First-principles data

## ordered NiGe0.5Si0.5(0 1 0) surface (P2_1/m, no. 11), 10.1 Å thick film
LDA results
mean nearest-neighbour distance: 2.250 Å
film thickness measured between the outermost atomic centers: 8.598 Å
shortest interatomic distance: 2.205 Å

## Cu2Sb-type MnAlGe (P4/nmm), (100) surface, 9.6 Å film
PBEsol results
mean nearest-neighbour distance: 2.473 Å
film thickness measured between the outermost atomic centers: 7.991 Å
shortest interatomic distance: 2.429 Å